Calculated properties

amorphous HfO₂ surface with an OH density of 6.7 nm⁻², reaction [C4H9S]* + HfI4 → I* + [C4H9S]HfI3 at a full inhibitor layer of butanethiol (bound by BuSH + OH* → C4H9S* + H2O; 3.3 per nm²), in-plane cell area 1.19 nm², pressure of the gas 10 Pa
functional: transition-state theory on ωB97M-V//r²SCAN+rVV10
remark: not checked against measurements; in the adsorbed product the ligand only bridges to the surface; one patch of a glass that a learned potential made; with estimated vibrations
Arrhenius activation energy of desorption of the gaseous product (250 °C): 1.11 eV
log10 of the rate constant of desorption of the gaseous product in s⁻¹ (250 °C): 9.9

amorphous SiO₂ surface with an OH density of 4.1 nm⁻², reaction OH* + phenol → OPh* + H2O, in-plane cell area 1.45 nm², pressure of the gas 10 Pa
functional: transition-state theory on r²SCAN+rVV10
remark: not checked against measurements; one patch of a glass that a learned potential made; the slab has a lower form
Arrhenius activation energy of desorption of the gaseous product (250 °C): 0.47 eV
log10 of the prefactor of desorption of the gaseous product in s⁻¹ (250 °C): 15.6
log10 of the rate constant of desorption of the gaseous product in s⁻¹ (250 °C): 11.1

amorphous Si₃N₄ with 4.3×10¹⁴ cm⁻² NH₂ and 4.3×10¹⁴ cm⁻² NH, reaction N-H* + Ru(EtCp)(NC4H4) → N-Ru(EtCp)* + pyrrole (Ru(EtCp)(NC4H4) = (ethylcyclopentadienyl)(pyrrolyl)ruthenium), in-plane cell area 1.16 nm², pressure of the gas 10 Pa
functional: transition-state theory on r²SCAN+rVV10
remark: not checked against measurements; its edge-sharing tetrahedra may be unusually reactive; one patch of a glass that a learned potential made; the slab has a lower form
Arrhenius activation energy of desorption of the gaseous product (250 °C): 1.21 eV
log10 of the prefactor of desorption of the gaseous product in s⁻¹ (250 °C): 18.7
log10 of the rate constant of desorption of the gaseous product in s⁻¹ (250 °C): 7.0

amorphous Al₂O₃ surface with an OH density of 7.2 nm⁻², reaction OH* + Si(nBu)(OH)3 → C4H11O3Si* + H2O (Si(nBu)(OH)3 = butyltrihydroxysilane), in-plane cell area 1.11 nm², pressure of the gas 10 Pa
functional: transition-state theory on r²SCAN+rVV10
remark: not checked against measurements; one patch of a glass that a learned potential made; the slab has a lower form; with estimated vibrations
Arrhenius activation energy of desorption of the gaseous product (250 °C): 0.99 eV
log10 of the prefactor of desorption of the gaseous product in s⁻¹ (250 °C): 16.2
log10 of the rate constant of desorption of the gaseous product in s⁻¹ (250 °C): 6.7

Cu2O(100) with 5.6 bridging OH per nm² (a model of copper's native oxide), reaction O-H* + MoCl5 → O-MoCl4* + HCl at a full inhibitor layer of bis(dimethylamino)dimethylsilane (bound by SiMe2(NMe2)2 + H* → SiC4H12N* + C2H7N; 1.4 per nm²), 1.43 nm² cell, gas at 10 Pa
functional: transition-state theory on optB88-vdW//r²SCAN+rVV10
remark: not checked against measurements; with estimated vibrations
Arrhenius activation energy of desorption of the gaseous product (400 °C): 0.41 eV
log10 of the rate constant of desorption of the gaseous product in s⁻¹ (400 °C): 12.4

amorphous TiO2 with 4.1 OH per nm², reaction O-H* + SiMe2(NMe2)2 → O-SiMe2(NMe2)* + HNMe2 (SiMe2(NMe2)2 = bis(dimethylamino)dimethylsilane), 1.46 nm² cell, gas at 10 Pa
functional: transition-state theory on rev-vdW-DF2//r²SCAN+rVV10
remark: not checked against measurements; one patch of a glass that a learned potential made
Arrhenius activation energy of desorption of the gaseous product (250 °C): 0.46 eV
log10 of the rate constant of desorption of the gaseous product in s⁻¹ (250 °C): 11.5

a-Si₂N₂O surface with 1.7 NH₂ nm⁻², 3.4 OH nm⁻² and 3.4 NH nm⁻², reaction Ru(tmm)(CO)3 → Ru(tmm)(CO)2* + CO (Ru(tmm)(CO)3 = tricarbonyl(trimethylenemethane)ruthenium), in-plane cell area 1.18 nm², pressure of the gas 10 Pa
functional: transition-state theory on ωB97M-V//r²SCAN+rVV10
remark: not checked against measurements; its edge-sharing tetrahedra may be unusually reactive; one patch of a glass that a learned potential made; the slab has a lower form; with estimated vibrations
Arrhenius activation energy of desorption of the gaseous product (250 °C): 0.17 eV
log10 of the rate constant of desorption of the gaseous product in s⁻¹ (250 °C): 11.8

Cl-capped silicon (100)-(2×1) surface, one Cl on each atom of the dimers, reaction Mo(CO)6 → Mo(CO)5* + CO, in-plane cell area 1.18 nm², pressure of the gas 10 Pa
functional: transition-state theory on HSE06-D3(BJ)//r²SCAN+rVV10
remark: not checked against measurements
Arrhenius activation energy of desorption of the gaseous product (250 °C): 0.07 eV
log10 of the rate constant of desorption of the gaseous product in s⁻¹ (250 °C): 12.8

AlN(0001) with 3/4 ML NH₂ and 1/4 ML NH₃ on the top-layer Al atoms, reaction NH2* + BuSH → SBu* + NH3 (BuSH = butanethiol), in-plane cell area 1.00 nm², pressure of the gas 10 Pa
functional: transition-state theory on rev-vdW-DF2//r²SCAN+rVV10
remark: not checked against measurements; the polar slab has an unscreened field
Arrhenius activation energy of desorption of the gaseous product (250 °C): 0.15 eV
log10 of the rate constant of desorption of the gaseous product in s⁻¹ (250 °C): 12.2

hydroxylated monoclinic ZrO₂(1̄11) facet bearing 4.5 bridging OH groups per square nanometer, reaction C4H9S* + H2 → BuSH + H* at a full inhibitor layer of butanethiol (bound by BuSH + OH* → C4H9S* + H2O; 3.0 per nm²), in-plane cell area 1.33 nm², pressure of the gas 10 Pa
functional: transition-state theory on ωB97M-V//r²SCAN+rVV10
remark: r2SCAN+rVV10 missed its lab check on layers' densities and losses; the reference surface relaxed to a lower form; the surface rearranged as it relaxed
Arrhenius activation energy of desorption of the gaseous product (250 °C): 1.17 eV
log10 of the rate constant of desorption of the gaseous product in s⁻¹ (250 °C): 6.4